O diffusion along the Σ9 (221)[1-10] symmetric tilt grain boundary in fcc Rh by RPBE (remark: the same calculation in r2SCAN missed its lab check) => Em(O_i) along [1-10] 0.17 eV, Em(O_i) along [11-4] 1.38 eV
amorphous 5:1:3 indium-gallium-zinc oxide, O atom (bonded to 3 In at 2.12 to 2.26 Å), pristine structure from quench run 2 by LAK on r2SCAN geometries (remark: such values missed their lab check; a learned potential made the glass) => electric quadrupole coupling constant C_Q of the O-17 nucleus 5.93 MHz
wurtzite-structure Ga0.75Sc0.25N with 16.7% of its cation sites occupied by Y, 0 GPa, Ga28Sc12Y8N48 quasirandom supercell, single configuration by r2SCAN meta-GGA (remark: not checked against measurements) => low-frequency dielectric constant for E ⊥ c, clamped cell 11.53, static dielectric constant along c at fixed strain 15.51
m-ZrO2(-111) hydroxylated with 4.5 bridging OH nm⁻², reaction O-H* + HfCl4 → O-HfCl3* + HCl at a full inhibitor layer of ethanol (bound by EtOH + OH* → C2H5O* + H2O; 4.5 per nm²), less one molecule per cell,, A = 1.33 nm² per cell by r2SCAN+rVV10 (remark: not checked against measurements; from a constrained structure, not a true saddle; the true top may be higher) => ETS − E(separated reactants) -2.18 eV, ΔE‡ (from the adsorbed state) 0.78 eV, shift of the transition-state energy by the inhibitor, inhibited less uninhibited surface, each at its best site 0.18 eV
the sublimation Sn3(Me)6S3(s) → Sn3(Me)6S3(g), molecular crystal, space group P43212, 4 formula units per primitive cell by r2SCAN-D4//rev-vdW-DF2 (remark: the same calculation in rev-vdW-DF2 missed its lab check on differences between like compounds) => static sublimation energy without vibrational contributions 108.5 kJ mol⁻¹, molar enthalpy of sublimation at T = 298 K, taken as the electronic sublimation energy minus 2RT 103.5 kJ mol⁻¹, D4 London dispersion contribution to the sublimation energy (no vibrations) 70.3 kJ mol⁻¹
amorphous HfO2 with 6.7 OH per nm², reaction O-H* + HfCp2Cl2 → O-Hf(C5H5)Cl2* + CpH (HfCp2Cl2 = dichlorobis(cyclopentadienyl)hafnium) at a full inhibitor layer of bis(dimethylamino)dimethylsilane (bound by SiMe2(NMe2)2 + H* → SiC4H12N* + C2H7N; 1.7 per nm²), 1.19 nm² cell, gas at 10 Pa by transition-state theory on rev-vdW-DF2//r2SCAN+rVV10 (remark: not checked against measurements; from a constrained structure, not a true saddle; one patch of a glass that a learned potential made; with estimated vibrations) => log10(k/s⁻¹) from the adsorbed state at 250 °C -13.3
third transition state in the aqueous cleavage of the Si-Sn bond of Si(OH)3-SnH3 (a cluster model of SiGeSn) by water, 3 further explicit waters, in pure water, associative path; at this point: Si-O forms by B3LYP-D4/C-PCM => Si–Sn(leaving group) distance 4.731 Å, magnitude of the imaginary frequency ν‡ 126 cm⁻¹, forming Si–O bond distance 2.212 Å, angle between the incoming and leaving groups at the reaction center 46 degrees
BCl3 adsorbed on bare wurtzite ZnO(10-10), coverage 0.75 per nm², reacted: split into BCl2 (on O and Zn) and Cl (on Zn), 1 B-Cl bond opened by HSE06-D3//r2SCAN+rVV10 (remark: not checked against measurements; other products may be lower) => E_ads for reactive adsorption from the gas phase (negative if exothermic) -3.05 eV
bare C54-phase TiSi2(001), reaction MoO2Cl2 → MoO2Cl* + Cl* at a full inhibitor layer of butanal (bound by butanal → C4H7O* + H*; 3.8 per nm²), less one molecule per cell,, A = 1.57 nm² per cell by r2SCAN+rVV10 (remark: not checked against measurements; other bonds change too; the inhibitors move aside, over an unknown barrier; the slab has a lower form) => ΔE_rxn (separated reactants → adsorbed products) -3.97 eV
the gas-phase dissociation ClF4⁺ → ClF3 + F⁺ by ωB97M-V//ωB97X-D3(BJ) (remark: not checked against measurements) => 0 K dissociation energy 6.98 eV
amorphous oxide of In and Ga in the atomic ratio 1:5, In atom (neighbours O at 2.08, 2.11, 2.15, 2.19 and 2.44 Å; nearest metal Ga at 3.15 Å; 4.59 Å from the defect) at an O vacancy (charge +1; the missing O was bonded to 4 Ga; nearest metals Ga at 1.9 Å, Ga at 2.1 Å, Ga at 2.4 Å, Ga at 2.4 Å and Ga at 3.2 Å) by LAK on r2SCAN geometries (remark: a learned potential made the glass; this form is never the stable one in HSE06) => site-projected s spin magnetisation (PAW sphere) 0.007 electrons, on-site p spin magnetisation within the PAW radius 0.003 electrons, d spin density integrated over the atom's PAW sphere 0.001 electrons
tetragonal (P42/nmc) ZrO2:Mg with Mg at a cation-site fraction of 3.12% and compensating V_O at an O-site fraction of 1.56%, epitaxial constraint: polar phase (111), biaxial strain -2%, orientation of lowest energy for this phase, 1 SQS, Zr31MgO63 by r2SCAN meta-GGA (remark: not checked against measurements) => shortest edge length of the pseudo-cubic unit cell 5.083 Å, intermediate axis length of the pseudocubic unit cell 5.085 Å, long-axis lattice parameter of the pseudocubic cell 5.224 Å
surface reaction Al(Me-amd)Cl2(ads) → Al(Me-amd)Cl(ads) + Cl(ads) on IrAl(110) with Al/Ir termination, Me-amd: N,N'-dimethylacetamidinate by optB88-vdW//rev-vdW-DF2 (remark: the same calculation in rev-vdW-DF2 missed its lab check) => ETS − EIS, with the adsorbed reactant as initial state 0.39 eV, energy of the activated complex relative to the reactant in the gas phase -1.76 eV
gas-phase reaction cyclo[CH(CH2CH3)CH2CH2CH2CH2CH2] → cyclo[C(CH2CH3)CH2CH2CH2CH2CH] + H2 by ωB97M(2)//PBE0-D3(BJ) (remark: not checked against measurements) => reaction enthalpy at 298 K 118.1 kJ mol⁻¹
SiI* + H* → HI* + Si* on the silicon-terminated (10-12) surface of NbSi2 by RPBE//rev-vdW-DF2 (remark: a pose with a barely broken bond is lower; the saddle is mainly another motion than the bond's breaking) => energy barrier measured from the isolated adsorbed reactants 1.98 eV
rupture of the silicon–carbon bond of the low-k organosilicate model compound SiF3-CH3 by the F⁻ anion in an aqueous medium, 4 additional explicit H₂O, etchant at 1 mol L⁻¹, associative reaction path by r2SCAN-D4/SMD//B3LYP-D4 (remark: this method missed its lab check; no saddle was found, so a constrained structure stands in for it; in ωB97M-V/SMD it lies below a neighboring minimum, so is no barrier from that side) => ΔG_TS1 relative to the sum of the isolated reactants (Si–F bond making, T = 25 °C) 25.7 kJ mol⁻¹
Hf0.5Zr0.5O2 in the polar orthorhombic Pca2_1 structure with Y replacing 6.25% and Ge replacing 3.12% of the cations, charge-balanced by vacancies on 1.56% of the O sites, σ = 0, Zr15Hf14Y2GeO63 SQS (one configuration), monodomain, direction 1 = longest axis, direction 3 = +P defined from the fluorite structure by DFT (PBEsol) (remark: not checked against measurements) => elastic constant C44 67 GPa, elastic constant C55 63 GPa, elastic constant C66 106 GPa
free pair of neutral calcium and zinc atoms, most stable electronic state found, E = 0 for the dissociated atoms by scalar-relativistic LDA (remark: not checked against measurements) => pair potential V(r) at r = 3 Å -0.183 eV, pair potential V(r) at r = 3.25 Å -0.249 eV
homogeneous gas reaction in which RhF6 and SiH2Cl2 swap ligands to yield RhHF5 and SiHCl2F by ωB97X-D3(BJ) => Rh–F bond distance (reacting bond, first reactant) 1.81 Å, Mayer's bond order for the reacting rhodium-fluorine bond in the first-listed reactant 0.90, Hirshfeld stockholder charge of the first reactant's rhodium atom 1.05 e, r(Si-H) for the reacting bond of reactant 2 1.47 Å, Mayer bond order of the reacting Si-H bond in the second reactant 0.94, Si Hirshfeld charge (reactant 2) 0.35 e
borosilicate glass with an atomic ratio B:Si = 4:15 (modeled as Si30B8O72), reaction B-O + NH3 → B-NH2 + H-O of one molecule with one B-O bond, initial state with the molecule next to a single representative bond, d(B–O) = 1.36 Å, ∠B–O–Si = 125°, attacked B bonded to 3 O, leaving O to 1 B + 1 Si by r2SCAN+rVV10 (remark: the glass is a bond-switching model) => leaving-group distance d(B–O_lg) at the attacked B 1.43 Å, distance of the molecule's nitrogen atom from the attacked boron atom 1.68 Å, d(N_molecule–H_transferred) 1.02 Å, r(leaving O···transferred H) 2.71 Å
GaN, tin-vacancy pair (Sn_Ga–V_Ga), spin-polarized, total moment 2 μB at charge state 0 and 1 μB at charge state -1 by HSE06 hybrid DFT (remark: such values missed their lab check) => PL band width W(0 K) for hole capture by the -1 state 0.38 eV
clean (100)-oriented TiN surface, S atom (bonded to H and C, and to Ti of the surface) of intact adsorbed PhSH, surface coverage 0.86 nm⁻² by r2SCAN+rVV10 => sulfur–hydrogen bond length 1.35 Å, sulfur–carbon bond length 1.77 Å, adsorbate–substrate bond distance d(S–Ti) 2.71 Å, height along the surface normal, measured from the adsorbate-free slab's topmost heavy atom 2.6 Å
gas-phase dissociative electron attachment e⁻ + MeCHO → CH2CHO + H⁻, parent molecule: acetaldehyde by ωB97M-V//ωB97X-D3(BJ) (remark: not checked against measurements) => thermodynamic threshold energy at 0 K 3.27 eV
amorphous oxide of Ga and Zn in the atomic ratio 2:1, O atom (bonded to 1 Ga and 2 Zn; 2.38 Å from the defect) at interstitial H (charge -1; as H on metal; nearest metals Ga at 1.6 Å, Ga at 2.1 Å, Ga at 2.9 Å, Zn at 3.1 Å and Zn at 3.2 Å) by HSE06 on r2SCAN geometries (remark: such values missed their lab check; a learned potential made the glass; usually not the lowest form at this charge; includes a lasting rearrangement of the glass) => electric quadrupole coupling constant C_Q of the O-17 nucleus 5.54 MHz
pristine Mo(110), tris(tert-butoxy)(hydroxy)silane adsorbed, A = 1.12 nm² per cell by r2SCAN+rVV10 (remark: crowded by its periodic images; the adsorbed molecule has a nearly broken bond) => shortest adsorbate–surface Si–Mo distance (Si of the adsorbate, Mo of the surface) 2.65 Å, shortest adsorbate–surface O–Mo distance (O of the adsorbate, Mo of the surface) 2.17 Å, maximum relative elongation of the molecule's Si–O bonds on adsorption 23 %, Bader charge of the adsorbate -1.06 e
amorphous In2O3, In atom (with a share of the trapped electrons; neighbours O at 2.12, 2.17, 2.23 and 2.30 Å; nearest metal In at 3.02 Å; 2.59 Å from the defect) at interstitial H (charge -1; as a hydroxyl; nearest metals In at 2.6 Å, In at 2.7 Å, In at 2.7 Å, In at 2.8 Å and In at 2.9 Å) by r2SCAN ΔSCF (remark: not checked against measurements; a learned potential made the glass; it may ionize in a larger cell; metals trap two of the electrons, and in HSE06 such forms are almost never as stable as charge +1; without the cell's charged background, about 0.2 eV higher per unit of positive charge) => In 3d binding energy relative to the average for indium in the defect-free film -0.47 eV
bond scission in SiIN(C(CH3)(NCH(CH3)2))(CH(CH3)2)* giving iPr-amd* + SiI* on CoSi(100) with mixed Co/Si termination, iPr-amd: N,N'-diisopropylacetamidinate by optB88-vdW//rev-vdW-DF2 (remark: not checked against measurements) => surface reaction energy ΔE, each adsorbate in its own cell -0.52 eV
NH2 adsorbed on Al/Sc-terminated Al3Sc(111), in-plane cell area 1.16 nm² by r2SCAN+rVV10//rev-vdW-DF2 (remark: not checked against measurements) => mean energy of formation per adsorbate from NH3(g) and H2(g) at 0.9 per nm² -1.10 eV, mean energy of formation per adsorbate from NH3(g) and H2(g) at 3.4 per nm² -1.10 eV, mean energy of formation per adsorbate from NH3(g) and H2(g) at 5.2 per nm² -1.02 eV, mean energy of formation per adsorbate from NH3(g) and H2(g) at 6.9 per nm² -0.98 eV, mean energy of formation per adsorbate from NH3(g) and H2(g) at 8.6 per nm² -0.94 eV, mean energy of formation per adsorbate from NH3(g) and H2(g) at 10.3 per nm² -0.92 eV
Sc-substituted polar orthorhombic HfO2 with Sc on 6.25% of cation sites and 1.56% of the O sites vacant to compensate it, (111) film, -1% biaxial strain, Hf30Sc2O63 SQS cell, single domain, axis 1 = long axis, axis 3 ∥ P (fluorite reference) by r2SCAN meta-GGA (remark: not checked against measurements) => substrate-clamped piezoelectric constant d33,f in the out-of-plane direction -1.93 pm/V
amorphous 1:1:4 indium-gallium-zinc oxide, In atom (bonded to 5 O; 3.78 Å from the defect) at an O vacancy (charge +2; the missing O was bonded to 1 In and 3 Zn; nearest metals In at 1.6 Å, Zn at 2.5 Å, Zn at 2.5 Å, Zn at 2.7 Å and Ga at 3.0 Å) by r2SCAN meta-GGA (remark: not checked against measurements; a learned potential made the glass; without the cell's charged background, about 0.2 eV higher per unit of positive charge; with the core hole its sign may differ) => initial-state contribution to the In 1s binding energy shift from the average over In atoms in the defect-free film 0.44 eV, initial-state contribution to the In 1s binding energy shift, referenced to the same atom with no defect present 0.17 eV
free pair of neutral xenon and cesium atoms, most stable electronic state found, E = 0 for the dissociated atoms by scalar-relativistic Hartree-Fock (remark: not checked against measurements) => pair potential V(r) at r = 1.4 Å 100.2 eV, pair potential V(r) at r = 1.5 Å 75.20 eV, pair potential V(r) at r = 1.6 Å 57.36 eV, pair potential V(r) at r = 1.8 Å 33.37 eV, pair potential V(r) at r = 2 Å 19.26 eV, pair potential V(r) at r = 2.2 Å 11.20 eV
amorphous 2:3:1 indium-gallium-zinc oxide, O atom (bonded to 3 Ga; 3.20 Å from the defect) at an O vacancy holding two H (charge +2; as one H on metal and a hydroxyl; the missing O was bonded to 1 In and 2 Ga; nearest metals Ga at 2.0 Å, In at 2.0 Å, Ga at 2.5 Å, Zn at 3.5 Å and Ga at 3.5 Å) by LAK on r2SCAN geometries (remark: such values missed their lab check; a learned potential made the glass) => electric quadrupole coupling constant C_Q of the O-17 nucleus 4.70 MHz